Computed values

Formula & Space group & Theory & ρλ figure of merit along the worst transport axis [×10⁻¹⁶ Ω m²] \\
\hline
Ag₄AuGa₄ & I4/mmm, tetragonal & r2SCAN meta-GGA & 13.4 \\